γ''-NbNi3 in I4/mmm | vdW-DF-cx | density of states within about 0.4 eV of the Fermi level 0.532 states/eV per atom